Computed values

Compound; Space group; Functional; Result
Nb2Ru; Fmmm; rev-vdW-DF2; electronic DOS in a window of about ±0.4 eV centered on the Fermi energy 0.921 states/eV per atom
RaGaO6I; P312, no. 149; HSEsol; calculated band gap 4.15 eV